According to r²SCAN, a neutral Ba vacancy (next to 2 Cu, 2 Ge and 8 Si) in Ba2CuGeSi2 (space group Fmmm) (24-atom cell, from the pure elements) has a formation energy of 3.50 eV.

At the GGA-PBEsol level, CoIn12Ni3 (space group Amm2) shows a formation energy of -0.08 eV per atom.

At the HSE level, a film, in (10-10) orientation, of CrPPd (about 11 Å thick) shows a density of states within about 0.2 eV of the Fermi level of 0.213 states/eV per atom, a spin polarisation near the Fermi level of 13.81 % and a largest spin moment on one atom of 3.570 μB.

According to MACE-MPA-0 (machine-learned potential), PbSSc6Sn (space group P3m1) has a transverse speed of sound in a polycrystal of 2.465 km/s and an elastic Debye temperature of 289.7 K.

According to HISS, the (101) surface of Nb2Rh (space group I4/mcm) (4.0 Å film) has a theoretical band gap of 0.00 eV.

According to r²SCAN0+SOC, ZrTiSn2Se8 (space group P3m1) has a theoretical widest gap near the Fermi level of 1.491 eV and a theoretical gap between filled and empty levels of 1.491 eV.

According to r²SCAN, Fe2Ni3PtV2 (space group I4mm) has a theoretical band gap of 0.00 eV.

At the r²SCAN+D3(BJ) level, the In(Ga) defect in a sheet of BGaNP (1 in 8) shows an ionization potential of 5.50 eV.

According to r²SCAN+SOC, Cu2Ir3 (space group R-3m) (remark: doubtful: it includes the strain energy of another functional's geometry) has a formation energy of 0.07 eV per atom.

According to r²SCAN, the Ag(Au) defect in Au2Ga2Zn (space group P63/mmc) (1 in 12) has a substitution energy of 0.80 eV.

At the sX-LDA level, the neutral Al(Nb) defect in Al3Cu3NbTa (space group P4mm) (32-atom cell) shows a density of states within about 0.4 eV of the Fermi level of 0.396 states/eV per atom.

At the GAM level, a neutral Nb vacancy (site 3 of 5) in Nb11W (space group Immm) (36-atom cell, Nb-rich) (remark: doubtful: it includes the strain energy of another functional's geometry) shows a formation energy of 4.94 eV.

At the r²SCAN level, Ta2RuRhCo2Al2 (space group P-4m2) shows a density of states within about 0.4 eV of the Fermi level of 0.328 states/eV per atom, a spin polarisation near the Fermi level of 95.30 % and a largest spin moment on one atom of 1.386 μB.

At the r²SCAN+D3(BJ)-ATM level, the neutral v(V) defect (4-fold site) in MgO10V4 (space group P-1) (30-atom cell, from the pure elements) (remark: doubtful: it includes the strain energy of another functional's geometry) shows a formation energy of 9.65 eV.

According to HSE, the neutral Nb(i) defect in AgIn2Nb (space group P4/mmm) (32-atom cell) has a density of states within about 0.4 eV of the Fermi level of 0.302 states/eV per atom.

According to r²SCAN+rVV10, the Ga(Fe) defect in β-FeLiO4P (1 in 4) has a net spin moment of the cell of 11 μB and a largest spin moment on one atom of 3.426 μB.

According to r²SCAN+rVV10+SOC, the neutral V(Si) defect (site 3 of 6) in ordered Sn0.3125Ge0.3125Si0.375 (space group P3m1) (48-atom cell, from the pure elements) (remark: doubtful: it includes the strain energy of another functional's geometry) has a formation energy of -0.53 eV.

According to r²SCAN, the Zn(Ga) defect in AlGaPd (space group I4mm) (1 in 9) has a substitution energy of -0.27 eV.

At the HSE level, the neutral S(Sb) defect in Ag2BS4Sb (space group Pmn21) (32-atom cell) shows a theoretical widest gap near the Fermi level of 1.741 eV and a theoretical gap between filled and empty levels of 0.000 eV.

At the Stillinger-Weber (force field) level, ordered CdS0.2Se0.6Te0.2 (space group R3m) shows a volume of 28.2 Å³ per atom.

According to r²SCAN, the Cl4Cs2I2Pd(100) surface (space group I4/mmm) (16.1 Å film) has an electron affinity of 5.63 eV.

At the r²SCAN level, the (110) surface of HfZr2NbN4 (space group P4/mmm) (6.7 Å film) shows a mean distance to the nearest neighbour of 2.182 Å, a distance between the film's outermost nuclei of 4.791 Å and a shortest distance between two atoms of 2.014 Å.

According to PET-MAD-S 1.6 (machine-learned potential), Lu4PdPt3Si4 (space group C2) has a formation energy of -1.12 eV per atom.

At the r²SCAN level, the As2LaNiRu(100) surface (space group P4/nmm) (4.2 Å film) shows a mean distance to the nearest neighbour of 2.485 Å, a distance between the film's outermost nuclei of 2.699 Å and a shortest distance between two atoms of 2.378 Å.